{"formula": "substitutional N at the O site in a-InGaZnO with In:Ga:Zn = 2:3:1", "case": "first shell of the O site before the defect is introduced: Ga at 1.83 Å, In at 2.01 and 2.33 Å", "xc": "HISS", "remark": "a learned potential made the glass; not checked against measurements, and a related check on crystals missed; a single hole may be bound too weakly; one site in one model", "effective correlation energy U [eV]": 0.68}
{"formula": "CZr", "sg": "Fm-3m, cubic", "case": "Ru interstitial migration", "xc": "DFT-r2SCAN", "Bader charge of Ru (at the transition state) [e]": 0.03, "magnetic moment of Ru (at the transition state) [μB]": 0.0, "relaxation volume (at the transition state) [Å³]": 23.0, "shortest Ru-C distance (at the transition state) [Å]": 1.94, "shortest Ru-Zr distance (at the transition state) [Å]": 2.15}
{"formula": "In-Ga-Zn oxide (amorphous, 1:1:2 metal atomic ratio)", "case": "Zn atom (bonded to 4 O at 1.93 to 2.06 Å), pristine, quenched model 5", "xc": "r2SCAN with semicore states", "remark": "such values missed their lab check; a learned potential made the glass", "quadrupole coupling C_Q of ⁶⁷Zn [MHz]": 17.0}
{"formula": "Si(100)-(2×1) slab fully H-capped at the dimers, one H per dimer atom", "case": "etch step (*Si)2(*SiH)SiH + HF(g) → (*Si)(*SiH)SiHF + *SiH (HF breaking the Si-Si back bond), 1.18 nm² surface cell", "xc": "ωB97M-V//r2SCAN+rVV10 with a CCSD(T) cluster correction", "remark": "not checked against measurements", "adsorption energy before reaction (negative if bound) [eV]": -0.17, "reaction energy (from the separated reactants to the product) [eV]": -0.42}
{"formula": "pseudomorphic Ti/TiN(100) with a clean substrate surface", "xc": "RPBE", "remark": "the same calculation in r2SCAN+rVV10 missed its lab check on wetting", "energy per atom to add monolayer 1 from the unstrained bulk metal (negative if it wets) [eV]": 0.29, "energy per atom to add monolayer 2 from the unstrained bulk metal [eV]": -0.22, "energy per atom to add monolayer 3 from the unstrained bulk metal [eV]": 0.11, "change in surface energy from the first monolayer, against the bulk metal [J/m²]": 0.53, "binding energy per atom of the first monolayer against free atoms (positive if bound) [eV]": 4.52}
{"formula": "low-cristobalite SiO2(101) with 4.9 single silanol groups per square nanometre", "case": "reaction O-SiH(NMe2)2* + OH → O-Si(NMe2)2(OH)* + H (ligand's substitution by a radical; following O-H* + SiH(NMe2)3 → O-SiH(NMe2)2* + HNMe2; the grafted Si is bonded to one O of the surface), 1.63 nm² surface cell", "xc": "ωB97M-V//r2SCAN+rVV10 with a CCSD(T) cluster correction", "remark": "not checked against measurements; a higher saddle may lie on the way; depends on whether the radical takes a hydrogen bond", "transition-state energy (relative to the separated reactants) [eV]": -1.47, "reverse barrier (from the adsorbed products) [eV]": 0.16, "overall barrier (largest rise from any state to a later one, desorption included) [eV]": 0.00}
{"formula": "one antimony atom on a suspended hexagonal BN single layer with a four-atom nanopore centred on a missing B site, its three neighbours also missing", "xc": "RPBE on r2SCAN+rVV10 geometries", "remark": "the same calculation in r2SCAN+rVV10 missed its lab check", "binding energy (at its deepest site, against the free atom, positive if bound) [eV]": 1.01, "energy relative to the free atom (at the transition state for passing through) [eV]": 1.65, "energy relative to an adatom on the pristine sheet (at its deepest site) [eV]": -1.13, "energy relative to an adatom on the pristine sheet (at the transition state for passing through) [eV]": 1.53}
{"formula": "Sc-doped wurtzite GaN with Sc on 50% of cation sites", "case": "(0001) film, in-plane biaxial strain 0%, a single quasi-random Ga24Sc24N48 configuration", "xc": "DFT (LDA)", "remark": "not checked against measurements", "electromechanical coupling kt² [%]": 31.9}